Simulation summary

Formula & Space group & Case & Functional & Remark & Result \\
\hline
Cu$_{2}$MnSiS$_{4}$ & I-42m, no. 121 & neutral Mn vacancy defect (VMn), 32-atom cell, from the pure elements & BEEF-vdW & doubtful: it includes the strain energy of another functional's geometry & formation energy 1.62 eV \\
Ba3Zn2P4 & C2/m & Ga substituting for Zn, 1 in 8 & DFT-PBEsol & - & calculated gap between filled and empty levels 0.000 eV \\
ScPbIO$_{6}$(11-20) slab & P312, no. 149 & 8.1 Å film & DFT (r2SCAN) & - & electron affinity 5.01 eV \\
Ti$_{3}$Rh$_{2}$In$_{3}$ & P-62m, no. 189 & Ti-site Nb (NbTi), 1 in 9 & hybrid DFT (HSE06) & - & substitution energy 0.91 eV \\
Ta$_{3}$AgAu & I4mm, no. 107 & - & DFT-PBEsol & doubtful: it relaxed to a cell whose proportions differ from the given one's by over 8% & density of states within about 0.4 eV of the Fermi level 0.589 states/eV per atom; shear modulus (Hill average) 73.55 GPa; Young's modulus (Hill average) 196.5 GPa; energy of mixing from Ta3Ag2 and Ta3Au2 in the I4/mmm structure -4.742 meV/atom; Poisson's ratio (Hill average) 0.336; longitudinal speed of sound in a polycrystal 4.259 km/s \\
Mg$_{4}$RhNi(100) slab & I422, no. 97 & 9.3 Å film & DFT (r2SCAN) & - & work function 3.45 eV \\
Zr$_{4}$IrPt & P4/mcc, no. 124 & - & DFT (r2SCAN) & - & formation energy -0.78 eV/atom \\
Sr$_{2}$Zn$_{3}$Ga$_{4}$Ge & P-4m2, no. 115 & neutral interstitial O (O$_{\mathrm{i}}$), 30-atom cell & r2SCAN+D3(BJ) & - & density of states within about 0.4 eV of the Fermi level 0.282 states/eV per atom \\
Hf$_{2}$MnIr & Fm-3m, no. 225 & neutral Hf vacancy defect (VHf), 32-atom cell, from the pure elements & hybrid DFT (HSE06) & doubtful: it includes the strain energy of another functional's geometry & formation energy 5.05 eV \\
Zr$_{2}$TaWSi$_{2}$ & Pmn2$_{1}$, no. 31 & - & MACE-MPA-0 (machine-learned potential) & - & elastic Debye temperature 427.0 K \\
D024 TiPd$_{3}$ & - & Ti-site Ru (RuTi) (site 1 of 2), 1 in 12 & DFT (r2SCAN) & - & lattice constant a 5.509 Å; lattice constant c 9.000 Å; mean distance from the doped site to its 12 nearest neighbours 2.773 Å; change in volume per atom 0.201 % \\
K$_{2}$PbHfSe$_{4}$ & P2/m, no. 10 & neutral K vacancy defect (VK) (site 1 of 2), 32-atom cell & hybrid DFT (HSE06) & - & calculated widest gap near the Fermi level 1.273 eV; calculated gap between filled and empty levels 0.000 eV \\
HfTeSe4 & P2/m & sheet, 3 layers & DFT (LDA) & - & ionization potential 5.81 eV \\
Sr$_{2}$Ag$_{2}$In(100) slab & C2/c, no. 15 & 20.5 Å film & PET-MAD-S 1.6 (machine-learned potential) & - & surface energy 0.60 J/m2 \\
K$_{2}$SiP$_{2}$ & Ibam, no. 72 & Si-site Al (AlSi), 1 in 6 & hybrid DFT (HSE06) & - & calculated gap between filled and empty levels 0.000 eV \\
Au$_{2}$Ag$_{3}$ & - & (100)-cut slab, about 10 Å thick & hybrid DFT (HSE06) & doubtful & density of states within about 0.2 eV of the Fermi level 0.219 states/eV per atom \\
Cu$_{2}$CrS$_{4}$ & P-42m, no. 111 & nanosheet, 1 layer & rVV10 & - & ionization potential 5.51 eV \\
La4In2O & I4/mmm & - & MACE-MPA-0 (machine-learned potential) & - & formation energy -1.13 eV/atom \\
V$_{5}$Pt$_{4}$Ni(101) slab & P4/mmm, no. 123 & 7.9 Å film & hybrid DFT (HSE06) & doubtful: it includes the strain energy of another functional's geometry & surface energy 2.75 J/m2 \\
Na$_{2}$PtS$_{2}$(010) slab & Immm, no. 71 & 6.6 Å film & hybrid DFT (HSE06) & - & ionization potential 5.35 eV \\
Sr$_{2}$LaCoMnO$_{7}$ & I4mm, no. 107 & neutral O vacancy defect (VO) (next to 1 Co), 48-atom cell & DFT-PBEsol & - & mean outward shift of the defect site's first shell of neighbours 0.090 Å; largest shift of a host atom 0.158 Å \\
Nb$_{4}$Mo$_{3}$Rh & Pmmm, no. 47 & Nb-site W (WNb) (next to 4 Mo and 4 Rh), 1 in 16 & DFT (r2SCAN) & - & lattice constant a 3.218 Å; lattice constant b 4.546 Å; lattice constant c 8.987 Å; mean distance from the doped site to its 8 nearest neighbours 2.733 Å; change in volume per atom -0.357 % \\
In$_{3}$Ga$_{2}$AsSb$_{4}$(100) slab & Imm2, no. 44 & 4.4 Å film & hybrid DFT (HSE06) & - & calculated smallest direct gap 1.378 eV \\
Mg$_{7}$PbS$_{4}$Se$_{2}$Te$_{2}$ & I4mm, no. 107 & - & DFT-PBEsol & - & formation energy -1.07 eV/atom \\
Pd$_{2}$AuBi$_{4}$ & R-3m, no. 166 & neutral Pd on the Au site (PdAu), 28-atom cell, from the pure elements & DFT-PBEsol & - & formation energy -0.27 eV \\
LaAg$_{4}$Zn$_{8}$ & C2/m, no. 12 & neutral Ag vacancy defect (VAg) (site 1 of 2), 26-atom cell & DFT-PBEsol & - & density of states within about 0.4 eV of the Fermi level 0.480 states/eV per atom \\
Cu$_{2}$SnTe$_{3}$(100) slab & Imm2, no. 44 & 4.3 Å film & hybrid DFT (HSE06) & - & electron affinity 4.06 eV \\
Sc$_{3}$InAl$_{2}$N$_{6}$ & Pmmm, no. 47 & Al-site Hg (HgAl), 1 in 8 & hybrid DFT (HSE06) & doubtful & net spin moment of the cell 0.001 μB; largest spin moment on one atom 0.000 μB \\
AuCu$_{8}$(100) slab & I4/mmm, no. 139 & 11.6 Å film & r2SCAN+SOC & - & density of states within about 0.2 eV of the Fermi level 0.278 states/eV per atom \\
Mg$_{2}$CdZn$_{2}$O$_{5}$ & I-4m2, no. 119 & Mg-site Y (YMg), 1 in 10 & BEEF-vdW & doubtful: it includes the strain energy of another functional's geometry & substitution energy -1.34 eV \\
RuPb8 & P-62m & - & HISS & - & volume 28.0 Å³/atom \\
La$_{4}$YSe$_{5}$ & I4/mmm, no. 139 & - & hybrid DFT (HSE06) & - & calculated band gap 0.00 eV \\